- BaNi$_4$Ga$_6$ (P-6m2, No. 187), neutral gallium monovacancy (11-fold site), relative to the pure elements, supercell of 33 atoms: PBEsol formation energy E$_f$ 2.31 eV
- KNa$_2$SbCl$_6$ (R3, No. 146), neutral chlorine monovacancy (4-fold site), periodic cell with 30 atoms: DSH calculated HOMO-LUMO gap 3.474 eV, M$_{tot}$ per cell 1 μ_B, largest on-site spin moment 0.399 μ_B
- Mg2ZrFeRh4 (P4/mmm), Cd substituting for Mg (site 2 of 2), 1 in 8: r2SCAN substitution energy E$_{sub}$ 0.61 eV
- anti-rutile Ti$_2$N: vdW-DF3-opt1 DOS near E$_F$ (about ±0.4 eV) 0.517 states/eV per atom
- Hf4AuC2P (P-6m2): PET-OMAD-S (machine-learned potential) min. optical phonon freq. at Γ (imag. as negative) 60.84 cm-1
- Ca$_5$Pd$_4$Ag (P4/mmm, No. 123), (110) facet, 9.9 Å thick film: HSE12s DOS near E$_F$ (about ±0.2 eV) 0.334 states/eV per atom
- Fe$_{13}$Ge$_3$ (Pm-3m, No. 221), iron-site chromium (site 2 of 4), 1 in every 26 substituted: r2SCAN+rVV10 (remark: doubtful) substitution energy E$_{sub}$ 0.91 eV
- Pt$_5$Al (C2/m, No. 12), platinum-site copper (site 2 of 3), 1 in every 30 substituted: r2SCAN substitution energy E$_{sub}$ -0.05 eV